DFT-PBEsol gives ScPt2Ag (P4/mmm) a stiffness matrix element C13 of 147.4 GPa, a stiffness matrix element C33 of 275.5 GPa, a stiffness matrix element C44 of 94.47 GPa, a Hill-averaged Poisson ratio of 0.313, a longitudinal wave speed cL in a polycrystal of 4.528 km s⁻¹ and an aggregate shear-wave velocity VS of 2.361 km s⁻¹.

WC gives HfZrNbSb (I4/mmm) a DOS within ~0.2 eV of EF of 0.642 states/eV per atom.

PET-OMat-S (machine-learned potential) predicts that SrNiBr6 (R-3) has a stiffness matrix element C44 of 9.18 GPa, a Hill-averaged Poisson ratio of 0.369, a longitudinal wave speed cL in a polycrystal of 2.608 km s⁻¹, an aggregate shear-wave velocity VS of 1.187 km s⁻¹ and a Debye temperature from elastic constants of 128.1 K.

PBEsol+SOC predicts that BaMn2Ge2 (I4/mmm) (spins ferromagnetic) has a total magnetic moment per atom of 0.85 μB per atom.

DFT (r2SCAN) gives BaLaAlO4 (Imma) an atomic volume of 15.8 Å^3/atom.

MACE-MPA-0 (machine-learned potential) predicts that Ir7In (Fm-3m) has a Voigt–Reuss–Hill shear modulus of 162.6 GPa, a VRH Young's modulus of 419.8 GPa, a stiffness matrix element C11 of 496.3 GPa, a stiffness matrix element C12 of 253.3 GPa, a stiffness matrix element C44 of 197.7 GPa and a Hill-averaged Poisson ratio of 0.291.

DFT-PBEsol gives MnFe2MgN (P4/mmm) (-1% biaxial strain in the (001) plane) a total magnetic moment per atom of 0.77 μB per atom.

SevenNet-0 (machine-learned potential) gives Cs2RbNbOF5 (I4mm) a heat of formation of -2.77 eV/atom.

r2SCAN+rVV10 predicts that SnC6Si (Amm2) (+2% uniaxial strain along [010]) has a theoretical bandgap of 0.00 eV.

DFT (r2SCAN) gives CdMoF6 (R-3) (on the lattice of ZnMoF6) a DOS within ~0.2 eV of EF of 0.919 states/eV per atom, a spin polarization P close to the Fermi level of 100 % and a max. atomic spin moment ms of 1.742 μ_B.

mBEEF gives NaGaTe2 (P-4m2) (on the lattice of AgGaTe2) a theoretical bandgap of 0.89 eV.

PET-OMAD-S (machine-learned potential) gives Ag12Zn3Sn (P4/mmm) a stiffness matrix element C44 of 41.00 GPa, a Hill-averaged Poisson ratio of 0.370, a longitudinal wave speed cL in a polycrystal of 3.783 km s⁻¹, an aggregate shear-wave velocity VS of 1.716 km s⁻¹ and a Debye temperature from elastic constants of 226.5 K.

DFT-PBEsol gives Cd3Zn2Se2Te3 (R3m) (+6.75% shear strain between [1-100] and [0001]) (remark: doubtful: the gap is so narrow that the bands may be inverted) a hole effective mass mh* harmonically averaged over directions of 0.212 m₀.

hybrid DFT (HSE06) gives ditantalum pentoxide (C2/m) a theoretical bandgap of 4.73 eV. When Ta2O5 (phase not stated) is measured, the band gap is 4.0 eV (approximate).

LDA+SOC gives Ga2AlN2As (P3m1) a theoretical bandgap of 0.00 eV.

HISS gives NpSn3 (P4/mmm) (+1.5% biaxial strain in the (100) plane) a total magnetic moment per atom of 0.00 μB per atom.

SevenNet-l3i5 (machine-learned potential) predicts that Ba3OS2 (P-3m1) (P3m1 order with 17% unlike pairs) has an atomic volume of 29.2 Å^3/atom.

hybrid DFT (HSE06) gives TeOBr4 (I4/m) (on the lattice of WOBr4) a theoretical bandgap of 0.99 eV.

DFT (r2SCAN) predicts that TiNb4 (C2/m) has an atomic volume of 17.8 Å^3/atom.

RPA@r2SCAN gives ZnTiH6 (Fm-3m) (remark: doubtful: it includes the strain energy of another functional's geometry) a heat of formation of 0.37 eV/atom.

DFT (LDA) gives Bi3TeS2 (P-3m1) (remark: doubtful: it includes the strain energy of another functional's geometry) a heat of formation of -0.36 eV/atom.

MS-PBEl gives ZrCr6Ge6 (P6/mmm) (-0.75% uniaxial strain along [0001]) a DOS within ~0.4 eV of EF of 0.702 states/eV per atom.

DFT-PBEsol gives NbCo6Ag5 (Cmmm) a bulk modulus B0 of 165 GPa.

hybrid DFT (HSE06) predicts that ScGaGe (Cmcm) has a DOS within ~0.2 eV of EF of 0.303 states/eV per atom.